DFT results

DFT-r2SCAN gives rhombohedral Si3SnO6 (R-3m) a bulk elastic modulus of 138 GPa. DFT-PBEsol gives GaP (P42/mnm) a bulk elastic modulus of 78 GPa. Measurements on GaP (zincblende, F-43m) find a bulk modulus of 87.4 GPa (EXAFS). DFT-PBEsol gives tetragonal Sn8CSi (I-4) a bulk elastic modulus of 54 GPa. PET-MAD-S 1.6 (machine-learned potential) predicts that Mg3Hg2ZnSe6 (P3m1) has a bulk elastic modulus of 48 GPa. MACE-MPA-0 (machine-learned potential) predicts that orthorhombic Zr4RuCu (Cmmm) has a bulk elastic modulus of 142 GPa. DFT-PBEsol gives cubic SrSnH6 (Fm-3m) a bulk elastic modulus of 26 GPa. DFT-PBEsol predicts that tetragonal ScZr4 (I4/m) has a bulk elastic modulus of 87 GPa. DFT-PBEsol predicts that tetragonal Ni2AgIn (P4/mmm) has a bulk elastic modulus of 153 GPa. DFT (LDA) predicts that cubic KVBr6 (F-43m) has a bulk elastic modulus of 20 GPa. PET-MAD-S 1.6 (machine-learned potential) gives monoclinic TlSbBr6 (C2/m) (remark: doubtful: it relaxed to a cell whose proportions differ from the given one's by over 8%) a bulk elastic modulus of 9 GPa. PET-OMat-S (machine-learned potential) predicts that trigonal Na2RhO2F (P-3m1) has a bulk elastic modulus of 93 GPa. PET-MAD-S 1.6 (machine-learned potential) gives MgTiAuLi (F-43m) a bulk elastic modulus of 83 GPa. PET-OMat-S (machine-learned potential) gives RhCu3 (Pmmm) a bulk elastic modulus of 169 GPa. PET-OMAD-S (machine-learned potential) gives monoclinic AgSb3S6 (C2/m) a bulk elastic modulus of 33 GPa. vdW-DF3-opt2 gives trigonal Li2BaCaAs2 (P-3m1) a bulk elastic modulus of 43 GPa. rVV10 gives MgPt3O8 (R-3m) a bulk elastic modulus of 75 GPa.